First-principles data

| formula | space group | functional | result |
|---|---|---|---|
| AgMnCl₄ | C2/c | r²SCAN+U+rVV10 | mean atoms-in-molecules (AIM) basin volume for Ag 19.3 Å3; mean atoms-in-molecules (AIM) basin volume for Mn 9.9 Å3; mean atoms-in-molecules (AIM) basin volume for Cl 26.9 Å3 |
| Sr₃GeS₄ | Pmm2 | r²SCAN+rVV10 | mean atoms-in-molecules (AIM) basin volume for Sr 18.6 Å3; mean atoms-in-molecules (AIM) basin volume for Ge 20.9 Å3; mean atoms-in-molecules (AIM) basin volume for S 32.7 Å3 |
| VCrMnIr | F4̄3m | DFT (r2SCAN) | mean atoms-in-molecules (AIM) basin volume for V 9.9 Å3; mean atoms-in-molecules (AIM) basin volume for Cr 11.9 Å3; mean atoms-in-molecules (AIM) basin volume for Mn 10.8 Å3; mean atoms-in-molecules (AIM) basin volume for Ir 21.8 Å3 |
| Sc₈Fe₂Al | C2/m | DFT (r2SCAN) | mean atoms-in-molecules (AIM) basin volume for Sc 15.3 Å3; mean atoms-in-molecules (AIM) basin volume for Fe 36.0 Å3; mean atoms-in-molecules (AIM) basin volume for Al 42.1 Å3 |
| La7Bi2SbN2 | I4/mmm | r²SCAN+rVV10 | mean atoms-in-molecules (AIM) basin volume for La 24.4 Å3; mean atoms-in-molecules (AIM) basin volume for Bi 50.1 Å3; mean atoms-in-molecules (AIM) basin volume for Sb 39.2 Å3; mean atoms-in-molecules (AIM) basin volume for N 14.3 Å3 |
| Ca₄CuAgN₂ | Amm2 | DFT (r2SCAN) | mean atoms-in-molecules (AIM) basin volume for Ca 14.1 Å3; mean atoms-in-molecules (AIM) basin volume for Cu 27.8 Å3; mean atoms-in-molecules (AIM) basin volume for Ag 31.4 Å3; mean atoms-in-molecules (AIM) basin volume for N 20.7 Å3 |
| YSc2RhGa3Ge2 | Amm2 | DFT (r2SCAN) | mean atoms-in-molecules (AIM) basin volume for Y 15.2 Å3; mean atoms-in-molecules (AIM) basin volume for Sc 11.8 Å3; mean atoms-in-molecules (AIM) basin volume for Rh 21.7 Å3; mean atoms-in-molecules (AIM) basin volume for Ga 17.0 Å3; mean atoms-in-molecules (AIM) basin volume for Ge 25.3 Å3 |
| TiMoAs₂ | P3̄m1 | DFT (r2SCAN) | mean atoms-in-molecules (AIM) basin volume for Ti 10.4 Å3; mean atoms-in-molecules (AIM) basin volume for Mo 14.8 Å3; mean atoms-in-molecules (AIM) basin volume for As 20.3 Å3 |